Calculated properties

Q: What does MACE-MPA-0 (machine-learned potential) give for Fe₂Pd₄CuAg in P4/mmm, tetragonal ((1,1) superlattice)?
A: The elastic stiffness constant C44 is 74.12 GPa, the Poisson's ratio from the Hill-averaged bulk and shear moduli is 0.339, the longitudinal sound velocity vl (polycrystalline) is 4.591 km s⁻¹, the S-wave velocity of the polycrystalline material is 2.267 km s⁻¹ and the θD from elastic constants is 309.9 K.

Task: estimate the PET-OMat-S (machine-learned potential) result for SrMg₃Ag₂ in P6/mmm, hexagonal.
Answer: elastic stiffness constant C44 21.81 GPa, Poisson's ratio from the Hill-averaged bulk and shear moduli 0.304, longitudinal sound velocity vl (polycrystalline) 3.853 km s⁻¹, S-wave velocity of the polycrystalline material 2.046 km s⁻¹ and θD from elastic constants 233.8 K

Q: What does PET-OMat-S (machine-learned potential) give for rutile ruthenium oxide?
A: The elastic stiffness constant C44 is 116.0 GPa and the Poisson's ratio from the Hill-averaged bulk and shear moduli is 0.316.

Q: What does DFT (PBEsol) give for InBiTeSe in R3̄m, rhombohedral ((2,2) superlattice)?
A: The elastic stiffness constant C44 is 40.04 GPa, the Poisson's ratio from the Hill-averaged bulk and shear moduli is 0.266, the longitudinal sound velocity vl (polycrystalline) is 3.096 km s⁻¹, the S-wave velocity of the polycrystalline material is 1.749 km s⁻¹ and the θD from elastic constants is 187.3 K.